Computed values

## ordered K$_{0.5}$Na$_{0.5}$Ta$_{0.5}$Nb$_{0.5}$O$_3$ (space group #47)
MACE-MPA-0 (machine-learned potential) results
remark: doubtful: the cell and its end members may not have kept one structure
E$_{mix}$ (ref. K$_2$TaNbO$_6$ and Na$_2$TaNbO$_6$, both P4/mmm): 1.512 meV per atom